## TeSeO4 [C2221]
r²SCAN results
largest normal-mode wavenumber at the simulation cell's Brillouin-zone center: 816.9 cm^-1

## Pt5Cu [P4/mmm], neutral C interstitial, platinum-rich, 24 atoms/cell
r2SCAN+D3(BJ) results
formation enthalpy: 1.98 eV

## ZrPtZnIn, slab cut parallel to the (110) plane, thickness ~9 Å, Al replacing the outermost In atoms
HSE06 results
remark: doubtful: the gap is so narrow that the bands may be crossed or inverted
calculated direct band gap: 0.106 eV

## Sc4SiSe3 [I4/mmm]
r2SCAN+SOC results
density of states within about 0.2 eV of the Fermi energy: 0.398 states/eV per atom

## CoNiCuAl2 [P3m1], (11-20) slab, 7.8 Å thick film
r²SCAN results
average nearest-neighbour interatomic distance: 2.370 Å
film thickness (nucleus to nucleus): 6.013 Å
min. internuclear distance: 2.301 Å

## SrZnSb2 [I4/mmm], (100) slab, 4.4 Å thick film
PET-OMat-S (machine-learned potential) results
surface energy σ: 0.39 J/m^2

## CaMgMo2O8 [P422]
MACE-MPA-0+D3(BJ) (machine-learned potential) results
volume: 11.9 Å3/atom

## GeSiN2O [Pmm2], neutral Ge vacancy, 40-atom host supercell, chemical potentials taken from the elemental phases
PBEsol results
formation enthalpy: 10.15 eV

## Ag2GaAlO4 [I-4], neutral H interstitial, 32-atom host supercell, chemical potentials taken from the elemental phases
PET-OMat-S (machine-learned potential) results
formation enthalpy: 0.41 eV

## YRuSi [P4/nmm], Ti on the Ru site, sublattice concentration 1/8
PET-OMAD-S (machine-learned potential) results
substitution energy: 1.17 eV

## LiAg3Br4 [I-42m], Cd on the Li site, sublattice concentration 1/4
PBEsol results
substitution energy: 2.77 eV

## LaIrSiN [P4/nmm], O on the N site, sublattice concentration 1/8
r²SCAN results
a: 4.021 Å
c lattice constant: 8.202 Å
average distance from the dopant atom to the nearest neighboring atom: 1.730 Å
relative variation of the volume per atom: -0.030 %

## Pd5Sn [C2/m], (100) surface, 16.5 Å film
r2SCAN+SOC results
WF: 4.55 eV

## MgZnSe2 [I-42d], (110) slab, 4.1 Å thick film
PBEsol results
surface energy σ: 0.39 J/m^2

## Nb6CrGa2 [P31m]
HSE06 results
density of states within about 0.4 eV of the Fermi energy: 0.670 states/eV per atom

## TaRhP [Pnma], (001) slab, 14.3 Å thick film
vdW-DF2 results
remark: doubtful: it includes the strain energy of another functional's geometry
surface energy σ: 1.35 J/m^2

## Rh5PdSe8 [F222]
rev-vdW-DF2 results
density of states within about 0.4 eV of the Fermi energy: 0.546 states/eV per atom

## scandium(III) selenide [P21/m], (010) slab, 9.5 Å thick film
r²SCAN results
E_vac − E_VBM: 5.88 eV

## V3Pd2 [I4/mmm], Ti substituting for V (13-fold site), 1 in 15
HSE06 results
density of states within about 0.4 eV of the Fermi energy: 0.599 states/eV per atom

## CsRbSe6 [P1]
r²SCAN results
volume: 35.0 Å3/atom

## Ta2TiW3Mo10 [Pmmm]
r²SCAN results
remark: doubtful
mixing enthalpy with respect to P42/mmc TaW2Mo5 and P42/mmc TaTi2Mo5: -29.38 meV per atom

## Ta4GeSi, slab cut parallel to the (101) plane, thickness ~8 Å, Ti replacing the outermost Ge atoms
r²SCAN results
WF: 3.99 eV

## Sc4AgZn [P4/mmm]
LDA results
density of states within about 0.2 eV of the Fermi energy: 1.693 states/eV per atom

## BaNiGe2 [R-3m], (11-20) slab, 6.1 Å thick film
PBEsol results
WF: 3.15 eV

## Ca2MgPAs [Cmc21], (110) slab, 12.2 Å thick film
HSE06 results
E_vac − E_VBM: 3.46 eV

## Ca3YIn12 [P4/mmm], neutral Ca interstitial, 32-atom cell
HSE06 results
density of states within about 0.4 eV of the Fermi energy: 0.389 states/eV per atom

## TiAu3Zn2 [P4/mmm]
r²SCAN results
total magnetic moment per atom: 0.17 μ_B/atom

## YGaF6 [Fm-3m], (001) slab, 12.2 Å thick film
BLYP results
electron affinity χ: 3.02 eV

## TlCrVI6 [P312], (11-20) slab, 7.1 Å thick film
PBEsol results
average nearest-neighbour interatomic distance: 2.719 Å
film thickness (nucleus to nucleus): 6.005 Å
min. internuclear distance: 2.622 Å

## SrMgZn2Si2 [P-3m1], (11-20) slab, 8.4 Å thick film
WC results
remark: doubtful: it includes the strain energy of another functional's geometry
surface energy σ: 0.86 J/m^2

## SrCa7 [Fm-3m]
HSEsol results
density of states within about 0.4 eV of the Fermi energy: 0.932 states/eV per atom

## Pt4NiCuAl9 [P1], neutral Pt vacancy (site 4 of 4), supercell size: 45 atoms
r2SCAN+SOC results
density of states within about 0.4 eV of the Fermi energy: 0.419 states/eV per atom